First-principles data

We ran r2SCAN on the 121Sb Mössbauer spectrum of LaFePdSb2 (space group P21/m) and found that its mean isomer shift against InSb is 1.19 mm/s.
When K2Ag2SrCl6 (space group C2/m) is calculated with r²SCAN+rVV10 shifted to the HSE06 gap, the refractive index at 589 nm (along c) is 1.68, the refractive index at 589 nm (along b) is 1.69 and the refractive index at 589 nm (perpendicular to the bc plane) is 1.74.
When B$_{2}$EuIr$_{2}$ (space group Fddd, #70) is calculated with r2SCAN, the colour CIELAB (L*) is 69, the colour CIELAB (a*) is -1, the colour CIELAB (b*) is -1 and the colour CIELAB (C*) is 2.
When Hf2Ni3Zn2 (space group R-3m) is calculated with r2SCAN, the permittivity at 633 nm (ε1) is 0.59 and the permittivity at 633 nm (ε2) is 21.